Relaxed structures from a DFT study of an ordered monolayer of the carboxylic acid C12H25NO2 (R-COOH → RCOO* + ½ H2, R = 11-aminoundecyl) on bare Ni(111)

They can include metastable forms, forms that only their symmetry keeps from distorting, and reference structures, such as a clean host or a free molecule. Many lattices were held, and may come from another functional. Learned potentials proposed many of the starting structures, and made any amorphous part.

A slab (24 C, 48 H, 2 N, 28 Ni and 4 O atoms, net moment 18.1 μB), relaxed in rev-vdW-DF2 with the first 14 atoms held:
106
Lattice="-8.576 -2.122 0 0 -4.244 0 0 0 42" pbc="T T F"
Ni -6.126 -4.951 1
Ni -3.675 -4.951 1
Ni -7.351 -2.829 1
Ni -4.901 -2.829 1
Ni -2.45 -2.829 1
Ni 0 -2.829 1
Ni -1.225 -0.707 1
Ni -7.351 -5.659 3.001
Ni -6.126 -3.537 3.001
Ni -3.675 -3.537 3.001
Ni -1.225 -3.537 3.001
Ni -4.901 -1.415 3.001
Ni -2.45 -1.415 3.001
Ni 0 -1.415 3.001
Ni -2.454 -4.255 4.981
Ni -7.356 -4.247 5.038
Ni -3.697 -2.119 5.007
Ni -1.214 -2.132 4.988
Ni -4.896 -4.234 5.053
Ni -8.558 -2.122 5.053
Ni -6.131 -2.142 5.062
Ni -2.454 -2.839 6.902
Ni -6.135 -4.955 6.966
Ni -3.663 -4.936 7.04
Ni -1.24 -0.719 6.951
Ni -0.053 -2.85 7.092
Ni -7.365 -2.856 7.157
Ni -4.899 -2.81 7.154
O -3.165 -0.89 8.889
O -0.198 -2.826 9.035
O -7.316 -3.216 9.068
O -4.593 -2.638 9.087
C -3.705 -1.851 9.549
C -7.906 -4.21 9.616
H -6.614 -5.327 10.788
H -2.462 -2.945 10.801
C -3.162 -2.097 10.931
C -7.428 -4.602 10.997
H -2.557 -1.223 11.226
H -0.368 -3.962 11.434
H -6.957 -3.72 11.458
H -4.849 -3.247 11.614
C -8.442 -5.241 11.945
C -4.197 -2.442 11.997
H -0.652 -2.383 12.19
H -4.844 -1.566 12.184
H -7.055 -2.278 13.009
H -2.918 -3.782 13.1
C -7.782 -5.721 13.241
C -3.53 -2.88 13.298
H -2.818 -2.098 13.629
H -7.185 -4.892 13.669
H -0.83 -0.645 13.875
H -5.257 -3.915 14.082
C -0.187 -4.095 14.304
C -4.509 -3.175 14.43
H -0.868 -3.269 14.584
H -5.078 -2.258 14.677
H -7.451 -3.382 15.299
H -3.259 -4.627 15.427
C -8.075 -2.507 15.562
C -3.822 -3.709 15.684
H -7.372 -5.985 15.944
H -3.064 -2.976 16.026
H -1.201 -1.508 16.293
H -5.559 -4.72 16.478
C -0.468 -0.773 16.68
C -4.784 -4.011 16.83
H -1.058 -4.128 16.977
H -5.325 -3.087 17.113
H -7.792 -4.388 17.625
H -3.551 -1.274 17.769
C -8.353 -3.478 17.913
C -4.091 -4.596 18.059
H -7.591 -2.76 18.278
H -3.313 -3.89 18.411
H -1.509 -2.397 18.687
H -5.83 -5.606 18.853
C -0.736 -1.692 19.054
C -5.046 -4.907 19.209
H -1.283 -0.778 19.357
H -5.579 -3.984 19.506
H -8.078 -5.335 19.973
H -3.814 -2.185 20.128
C -0.044 -2.297 20.275
C -4.351 -1.265 20.429
H -7.844 -3.716 20.639
H -3.571 -4.809 20.788
H -1.773 -3.343 21.067
H -6.079 -2.304 21.23
C -1.005 -2.627 21.417
C -5.311 -1.586 21.573
H -1.546 -1.711 21.724
H -5.852 -4.911 21.871
H -8.335 -6.256 22.351
H -4.073 -3.089 22.524
C -0.303 -3.216 22.635
C -4.611 -2.164 22.797
H -8.114 -4.614 22.991
H -3.841 -1.439 23.141
N -1.285 -3.582 23.672
N -5.596 -2.506 23.84
H -1.786 -2.74 23.974
H -6.091 -1.655 24.128
H -0.804 -3.949 24.497
H -5.119 -2.861 24.673

A slab (24 C, 48 H, 2 N, 28 Ni and 4 O atoms, net moment 18.1 μB), relaxed in rev-vdW-DF2 with the first 14 atoms held:
106
Lattice="-8.576 -2.122 0 0 -4.244 0 0 0 42" pbc="T T F"
Ni -6.126 -4.951 1
Ni -3.675 -4.951 1
Ni -7.351 -2.829 1
Ni -4.901 -2.829 1
Ni -2.45 -2.829 1
Ni 0 -2.829 1
Ni -1.225 -0.707 1
Ni -7.351 -5.659 3.001
Ni -6.126 -3.537 3.001
Ni -3.675 -3.537 3.001
Ni -1.225 -3.537 3.001
Ni -4.901 -1.415 3.001
Ni -2.45 -1.415 3.001
Ni 0 -1.415 3.001
Ni -2.458 -4.256 4.993
Ni -7.355 -4.242 5.047
Ni -8.563 -2.119 5.023
Ni -6.122 -2.14 5.044
Ni -3.69 -2.118 5.017
Ni -1.212 -2.131 4.992
Ni -4.887 -4.241 5.058
Ni -2.444 -2.841 6.916
Ni -1.232 -0.713 6.946
Ni -6.121 -4.95 6.962
Ni -3.648 -4.958 7.105
Ni -7.362 -2.83 7.099
Ni -4.895 -2.831 7.13
Ni -0.042 -2.831 7.09
O -0.169 -2.929 9.032
O -7.358 -2.598 9.005
O -3.167 -1.065 8.973
O -4.619 -2.8 9.06
C -7.93 -5.864 9.591
C -3.714 -2.064 9.57
H -2.468 -3.281 10.692
C -3.167 -2.454 10.924
C -7.565 -5.658 11.04
H -7.439 -4.577 11.214
H -6.59 -1.903 11.178
H -2.561 -1.62 11.312
H -4.862 -3.674 11.481
H -0.458 -0.799 11.589
C -0.002 -4.136 12.029
C -4.2 -2.922 11.951
H -0.824 -3.422 12.201
H -4.841 -2.067 12.237
H -2.957 -4.39 12.945
C -3.553 -3.498 13.212
H -7.155 -3.164 13.165
C -7.912 -2.38 13.354
H -2.83 -2.763 13.62
H -7.35 -5.749 13.739
H -5.287 -4.594 13.91
H -0.943 -1.55 14.009
C -4.551 -3.868 14.312
C -0.31 -0.74 14.425
H -5.132 -2.971 14.599
H -1.003 -4.162 14.69
H -3.315 -1.122 15.27
H -7.546 -4.23 15.427
C -3.883 -4.46 15.554
C -8.19 -3.369 15.686
H -3.131 -3.741 15.937
H -7.506 -2.584 16.067
H -5.614 -5.522 16.305
H -1.297 -2.4 16.407
C -4.856 -4.807 16.682
C -0.58 -1.651 16.798
H -5.417 -3.899 16.977
H -1.188 -0.774 17.091
H -3.615 -2.07 17.617
H -7.877 -5.239 17.743
C -4.17 -1.158 17.912
C -8.458 -4.343 18.031
H -3.404 -4.691 18.279
H -7.716 -3.609 18.403
H -5.897 -2.206 18.689
H -1.598 -3.3 18.788
C -5.129 -1.495 19.053
C -0.843 -2.581 19.163
H -5.679 -4.827 19.353
H -1.409 -1.679 19.464
H -3.881 -3.004 19.976
H -8.163 -6.204 20.086
C -4.431 -2.092 20.276
C -0.146 -3.175 20.386
H -3.662 -1.382 20.638
H -7.961 -4.582 20.756
H -6.148 -3.153 21.075
H -1.865 -4.246 21.164
C -5.388 -2.427 21.42
C -1.11 -3.521 21.52
H -5.939 -1.515 21.722
H -1.665 -2.612 21.825
H -4.132 -3.919 22.364
H -8.432 -2.894 22.463
C -4.678 -3 22.641
C -0.409 -4.103 22.742
H -3.915 -2.269 22.986
H -8.229 -5.493 23.101
N -5.656 -3.359 23.686
N -1.396 -4.473 23.774
H -6.155 -2.515 23.985
H -1.901 -3.633 24.076
H -5.171 -3.72 24.512
H -0.919 -0.596 24.602

A slab (24 C, 48 H, 2 N, 28 Ni and 4 O atoms, net moment 18.1 μB), relaxed in rev-vdW-DF2 with the first 14 atoms held:
106
Lattice="-8.576 -2.122 0 0 -4.244 0 0 0 42" pbc="T T F"
Ni -6.126 -4.951 1
Ni -3.675 -4.951 1
Ni -7.351 -2.829 1
Ni -4.901 -2.829 1
Ni -2.45 -2.829 1
Ni 0 -2.829 1
Ni -1.225 -0.707 1
Ni -7.351 -5.659 3.001
Ni -6.126 -3.537 3.001
Ni -3.675 -3.537 3.001
Ni -1.225 -3.537 3.001
Ni -4.901 -1.415 3.001
Ni -2.45 -1.415 3.001
Ni 0 -1.415 3.001
Ni -4.887 -4.255 4.993
Ni -7.368 -4.242 5.012
Ni -2.453 -4.248 5.03
Ni -6.131 -2.136 4.991
Ni -3.66 -2.116 5.043
Ni -1.224 -2.143 5.048
Ni -8.564 -2.119 5.054
Ni -6.124 -4.968 6.913
Ni -4.914 -2.836 6.953
Ni -1.23 -0.716 6.957
Ni -3.723 -4.96 7.106
Ni -7.335 -2.836 7.084
Ni -2.464 -2.837 7.098
Ni -0.001 -2.831 7.133
O -6.852 -3.161 8.944
O -2.445 -3.046 9.001
O -8.295 -4.901 9.068
O -3.824 -4.84 9.058
C -7.386 -4.158 9.558
C -2.995 -4.031 9.598
H -5.944 -5.165 10.648
H -1.624 -0.725 10.833
C -6.799 -4.508 10.903
C -2.492 -4.296 10.997
H -6.364 -3.593 11.338
H -8.135 -6.121 11.424
H -2.078 -3.355 11.389
H -3.873 -1.616 11.579
C -7.717 -5.216 11.897
C -3.44 -4.936 12.003
H -0.004 -2.444 12.137
H -4.284 -4.255 12.21
H -6.118 -1.996 12.928
H -1.857 -1.683 13.089
C -6.969 -5.578 13.182
C -2.695 -0.99 13.304
H -6.512 -4.661 13.605
H -2.221 -4.302 13.668
H -8.278 -2.927 13.855
H -4.023 -2.517 14.08
C -7.82 -2.005 14.261
C -3.549 -1.577 14.423
H -0.088 -3.462 14.53
H -4.379 -5.128 14.659
H -6.177 -3.012 15.245
H -1.904 -2.535 15.444
C -7.017 -2.343 15.52
C -2.734 -1.842 15.686
H -6.545 -5.663 15.908
H -2.252 -0.899 16.01
H -8.303 -3.923 16.263
H -4.026 -3.362 16.528
C -7.827 -2.998 16.641
C -3.541 -2.418 16.846
H -0.084 -0.206 16.933
H -4.367 -1.725 17.102
H -6.155 -4 17.58
H -1.865 -3.365 17.827
C -6.984 -3.326 17.875
C -2.69 -2.673 18.087
H -6.498 -2.401 18.241
H -2.202 -1.727 18.395
H -8.251 -4.897 18.665
H -3.952 -4.196 18.965
C -7.765 -3.969 19.022
C -3.471 -3.246 19.267
H -0.014 -1.174 19.328
H -4.298 -2.558 19.529
H -6.07 -4.959 19.93
C -6.894 -4.286 20.239
H -1.769 -4.164 20.234
C -2.601 -3.483 20.501
H -6.407 -3.357 20.589
H -2.127 -2.529 20.799
H -8.129 -5.87 21.071
H -3.816 -5.038 21.405
C -7.658 -4.925 21.399
H -8.479 -4.252 21.713
C -3.372 -4.065 21.684
H -4.217 -3.395 21.935
H -5.932 -1.621 22.309
C -6.768 -5.206 22.604
H -1.657 -0.671 22.699
H -6.318 -4.249 22.939
C -2.509 -4.25 22.925
H -2.079 -3.264 23.203
N -7.522 -5.892 23.668
H -8.271 -5.276 23.999
N -3.289 -4.865 24.014
H -4.027 -4.215 24.304
H -6.91 -1.814 24.472
H -2.694 -0.76 24.835

A slab (12 C, 24 H, 1 N, 16 Ni and 2 O atoms, net moment 10.2 μB), relaxed in rev-vdW-DF2 with the first 8 atoms held:
55
Lattice="-4.9006 0 0 0 -4.244 0 0 0 42" pbc="T T F"
Ni -2.45 -2.829 1
Ni 0 -2.829 1
Ni -3.675 -0.707 1
Ni -1.225 -0.707 1
Ni -3.675 -3.537 3.001
Ni -1.225 -3.537 3.001
Ni -2.45 -1.415 3.001
Ni 0 -1.415 3.001
Ni -4.888 -4.237 5.027
Ni -1.216 -2.134 5.013
Ni -2.456 -0.01 5
Ni -3.691 -2.114 5.055
Ni -1.219 -0.714 6.948
Ni -2.44 -2.832 6.962
Ni -0.019 -2.833 7.139
Ni -3.643 -0.707 7.101
O -3.552 -0.532 9.022
O -0.164 -3.089 9.07
C -4.353 -3.99 9.634
C -4.511 -4.196 11.124
H -0.378 -0.744 11.225
H -2.776 -1.218 11.262
H -0.037 -3.281 11.568
H -2.498 -3.801 11.805
C -3.229 -0.387 11.833
H -4.188 -1.666 13.289
C -3.47 -0.822 13.278
H -1.682 -2.028 13.408
H -3.96 -0.004 13.844
C -2.191 -1.241 14
H -1.491 -0.384 14.034
H -3.11 -2.632 15.38
C -2.429 -1.761 15.418
H -0.601 -2.91 15.54
H -2.961 -0.988 16.008
C -1.145 -2.156 16.144
H -0.473 -1.278 16.205
H -2.045 -3.597 17.486
C -1.381 -2.713 17.547
H -4.44 -3.839 17.655
H -1.931 -1.965 18.152
C -0.09 -3.097 18.267
H -4.331 -2.21 18.33
H -0.977 -0.304 19.607
C -0.312 -3.666 19.668
H -3.376 -0.572 19.755
H -0.853 -2.92 20.283
C -3.911 -4.062 20.362
H -3.244 -3.181 20.434
H -4.82 -1.245 21.711
C -4.126 -0.387 21.76
N -2.852 -0.862 22.324
H -4.621 -3.854 22.386
H -2.182 -0.087 22.364
H -2.983 -1.186 23.286

A slab (12 C, 24 H, 1 N, 16 Ni and 2 O atoms, net moment 10.6 μB), relaxed in rev-vdW-DF2 with the first 8 atoms held:
55
Lattice="-2.4503 4.244 0 -4.9006 0 0 0 0 42" pbc="T T F"
Ni -4.901 1.415 1
Ni -2.45 1.415 1
Ni -6.126 3.537 1
Ni -3.675 3.537 1
Ni -3.675 0.707 3.001
Ni -1.225 0.707 3.001
Ni -4.901 2.829 3.001
Ni -2.45 2.829 3.001
Ni -6.12 2.121 5.036
Ni -3.683 2.11 5.009
Ni -7.338 4.243 5.048
Ni -4.903 4.238 5
Ni -2.455 1.411 6.964
Ni -3.667 3.524 6.951
Ni -4.915 1.392 7.121
Ni -6.117 3.534 7.102
O -5.726 3.622 8.994
O -4.965 1.495 9.057
C -5.203 2.627 9.597
H -2.408 0.719 11.002
H -3.668 2.721 11.024
C -4.771 2.814 11.034
H -5.134 1.951 11.62
C -5.182 4.139 11.663
H -6.286 4.204 11.702
H -1.035 0.006 12.997
C -2.139 0.07 13.06
H -2.229 2.232 13.081
C -2.526 1.385 13.731
H -4.899 3.47 13.706
H -3.628 1.444 13.816
H -5.696 1.507 15.024
C -1.899 1.564 15.113
H -6.897 3.724 15.142
H -2.189 0.715 15.761
C -2.28 2.875 15.794
H -3.382 2.93 15.892
H -5.436 3.002 17.066
H -4.202 0.969 17.202
C -6.538 3.053 17.168
H -1.918 2.201 17.817
C -4.472 0.116 17.856
H -0.673 0.161 17.964
H -2.718 0.284 19.108
C -3.82 0.3 19.226
H -4.001 2.455 19.273
C -4.241 1.59 19.922
H -6.511 3.68 19.873
H -5.339 1.605 20.053
H -2.48 1.809 21.157
C -3.586 1.788 21.284
H -3.888 3.826 21.389
H -3.807 0.919 21.929
N -4.116 2.992 21.94
H -3.677 3.125 22.854

A slab (12 C, 24 H, 1 N, 16 Ni and 2 O atoms, net moment 10.3 μB), relaxed in rev-vdW-DF2 with the first 8 atoms held:
55
Lattice="-4.9006 0 0 0 -4.244 0 0 0 42" pbc="T T F"
Ni -2.45 -2.829 1
Ni 0 -2.829 1
Ni -3.675 -0.707 1
Ni -1.225 -0.707 1
Ni -3.675 -3.537 3.001
Ni -1.225 -3.537 3.001
Ni -2.45 -1.415 3.001
Ni 0 -1.415 3.001
Ni -2.448 -4.238 5.014
Ni -3.674 -2.136 5.034
Ni -0.002 -0.003 4.998
Ni -1.221 -2.141 5.058
Ni -3.68 -0.726 6.95
Ni -1.228 -0.717 6.972
Ni -0.001 -2.856 7.11
Ni -2.446 -2.817 7.13
O -4.746 -3.386 8.977
O -2.562 -2.809 9.072
C -3.627 -3.291 9.588
H -0.433 -0.787 10.945
H -2.827 -0.449 10.928
C -3.532 -3.842 10.992
H -0.647 -3.42 11.628
H -3.024 -3.089 11.62
C -4.857 -0.037 11.603
H -1.631 -1.719 13.038
H -4.013 -1.491 12.97
C -4.677 -0.607 13.01
H -4.15 -4.11 13.644
C -1.091 -0.995 13.68
H -1.745 -0.104 13.745
H -0.27 -2.496 15.005
H -2.788 -2.665 15.124
C -0.909 -1.595 15.073
H -0.349 -0.878 15.706
C -2.222 -1.956 15.761
H -2.856 -1.052 15.84
H -1.405 -3.479 17.064
C -2.029 -2.568 17.147
H -3.922 -3.613 17.222
H -1.448 -1.865 17.776
C -3.337 -2.914 17.852
H -3.957 -2 17.94
H -2.535 -0.209 19.143
C -3.134 -3.527 19.237
H -0.146 -0.291 19.358
H -2.526 -2.841 19.856
C -4.44 -3.834 19.964
H -0.144 -2.912 20.058
H -3.618 -1.105 21.264
C -4.228 -0.179 21.355
H -1.14 -1.138 21.57
H -3.63 -3.721 21.962
N -0.615 -0.389 22.033
H -0.462 -0.711 22.992

A slab (12 C, 24 H, 1 N, 20 Ni and 2 O atoms, net moment 12.8 μB), relaxed in rev-vdW-DF2 with the first 10 atoms held:
59
Lattice="-6.1257 2.122 0 0 -4.244 0 0 0 42" pbc="T T F"
Ni -2.45 -2.829 1
Ni 0 -2.829 1
Ni -3.675 -0.707 1
Ni -1.225 -0.707 1
Ni -4.901 1.415 1
Ni -1.225 -3.537 3.001
Ni -4.901 -1.415 3.001
Ni -2.45 -1.415 3.001
Ni 0 -1.415 3.001
Ni -3.675 0.707 3.001
Ni -3.678 -2.126 4.992
Ni -1.217 -2.113 5.04
Ni -4.912 -0.005 5.01
Ni -2.441 -0.004 5.023
Ni -0.019 -4.232 5.056
Ni -2.47 -2.83 6.98
Ni -3.676 -0.711 6.98
Ni -4.874 1.417 6.966
Ni -6.104 -0.705 7.108
Ni -1.255 -0.706 7.126
O -5.902 -0.439 9.016
O -1.261 -0.847 9.062
C -0.432 -1.643 9.622
H -4.712 -2.103 10.706
H -4.109 0.482 10.869
C -0.136 -1.452 11.087
C -4.833 1.207 11.287
H -0.872 -0.75 11.51
H -0.242 -2.422 11.604
H -3.004 -1.297 12.444
H -2.387 -2.943 12.635
C -4.54 1.461 12.764
C -3.141 -2.23 13.024
H -5.289 -2.074 13.171
H -4.675 0.522 13.335
H -1.355 -0.452 14.216
H -0.72 -2.09 14.413
C -2.878 -1.959 14.505
C -1.491 -1.389 14.79
H -3.646 -1.259 14.889
H -3.014 -2.897 15.079
H -5.869 -1.711 15.968
H -5.21 0.909 16.187
C -1.245 -1.112 16.273
C -5.993 1.601 16.555
H -2.024 -0.423 16.653
H -1.369 -2.053 16.846
H -4.265 -0.798 17.678
H -3.588 -2.418 17.941
C -5.747 1.906 18.033
C -4.374 -1.717 18.283
H -0.415 -3.783 18.403
H -5.842 0.971 18.619
H -2.073 -1.286 19.535
C -4.115 -1.374 19.744
N -2.823 -0.68 19.882
H -4.905 -0.693 20.112
H -4.179 -2.306 20.344
H -2.614 -0.5 20.867

A slab (12 C, 24 H, 1 N, 20 Ni and 2 O atoms, net moment 12.9 μB), relaxed in rev-vdW-DF2 with the first 10 atoms held:
59
Lattice="-6.1257 2.122 0 0 -4.244 0 0 0 42" pbc="T T F"
Ni -2.45 -2.829 1
Ni 0 -2.829 1
Ni -3.675 -0.707 1
Ni -1.225 -0.707 1
Ni -4.901 1.415 1
Ni -1.225 -3.537 3.001
Ni -4.901 -1.415 3.001
Ni -2.45 -1.415 3.001
Ni 0 -1.415 3.001
Ni -3.675 0.707 3.001
Ni -6.12 -2.121 5.026
Ni -3.692 -2.132 5.02
Ni -1.226 -2.104 5.021
Ni -2.451 -0.003 4.998
Ni -4.919 0.007 5.056
Ni -2.464 -2.815 6.964
Ni -6.118 -0.728 7.035
Ni -3.652 -0.719 6.978
Ni -1.226 -0.709 7.04
Ni -4.852 1.375 7.15
O -0.747 -3.759 8.725
O -4.995 1.433 9.153
C -6.002 -2.155 9.545
H -1.712 -2.6 10.767
C -0.105 -4.027 11.016
H -2.261 -0.007 11.009
H -5.463 -1.167 11.326
C -1.508 -3.516 11.35
H -5.988 1.413 11.567
H -3.276 -1.79 12.577
C -1.69 -3.234 12.841
H -3.842 0.802 12.846
C -3.083 -2.703 13.175
H -0.929 -2.5 13.176
H -1.496 0.089 13.426
H -4.854 -0.93 14.377
H -5.441 1.667 14.639
C -3.286 -2.392 14.657
C -4.677 -1.847 14.974
H -2.522 -1.66 14.987
H -3.104 0.937 15.255
H -0.302 -2.167 16.152
H -0.924 -3.799 16.415
C -4.89 -1.534 16.454
C -0.148 -3.084 16.754
H -4.117 -0.819 16.797
H -4.734 -2.455 17.049
H -1.881 -1.24 17.882
H -2.53 -2.865 18.18
C -0.371 -2.756 18.231
C -1.747 -2.149 18.497
H -5.705 0.06 18.575
H -0.251 -3.679 18.832
H -4.031 -1.74 19.794
C -1.984 -1.79 19.958
N -3.284 -1.115 20.111
H -1.198 -1.091 20.301
H -1.891 -2.711 20.571
H -3.473 -0.917 21.097

A slab (12 C, 24 H, 1 N, 20 Ni and 2 O atoms, net moment 12.8 μB), relaxed in rev-vdW-DF2 with the first 10 atoms held:
59
Lattice="-6.1257 2.122 0 0 -4.244 0 0 0 42" pbc="T T F"
Ni -2.45 -2.829 1
Ni 0 -2.829 1
Ni -3.675 -0.707 1
Ni -1.225 -0.707 1
Ni -4.901 1.415 1
Ni -1.225 -3.537 3.001
Ni -4.901 -1.415 3.001
Ni -2.45 -1.415 3.001
Ni 0 -1.415 3.001
Ni -3.675 0.707 3.001
Ni -0.013 -4.237 5.043
Ni -3.679 -2.127 4.992
Ni -4.916 -0.006 5.028
Ni -2.444 -0.006 5.009
Ni -1.211 -2.112 5.057
Ni -2.481 -2.827 6.965
Ni -3.679 -0.711 6.981
Ni -4.887 1.414 6.982
Ni -6.099 -0.705 7.139
Ni -1.249 -0.704 7.11
O -1.491 -0.419 9.012
O -0.015 -2.948 9.08
C -0.87 -3.726 9.623
H -3.335 0.965 10.746
C -1.207 -3.509 11.083
H -2.849 -0.673 11.175
H -0.977 -2.458 11.325
C -2.663 0.389 11.412
H -0.517 0.116 11.69
H -5.141 0.819 12.515
C -3.017 0.671 12.87
H -4.602 -0.793 12.99
H -2.86 -2.501 13.096
C -4.457 0.284 13.204
H -2.326 0.118 13.537
H -0.86 -1.421 14.276
C -4.86 0.573 14.648
H -0.307 -3.034 14.732
H -4.726 -2.593 14.863
C -0.173 -1.958 14.959
H -4.171 0.044 15.337
H -2.707 -1.542 16.033
C -0.583 -1.69 16.406
H -2.166 -3.165 16.475
H -0.444 -0.616 16.638
C -2.024 -2.092 16.711
H -6.03 -0.114 17.088
H -4.542 -1.574 17.746
C -2.43 -1.833 18.163
H -4.09 1.019 18.184
C -3.898 -2.162 18.427
H -2.241 -0.77 18.41
H -1.78 -2.432 18.832
H -6.045 1.213 19.723
C -4.33 -1.891 19.863
N -5.782 -2.083 20.011
H -4.098 -0.841 20.122
H -3.723 -2.525 20.546
H -6.065 -1.987 20.99
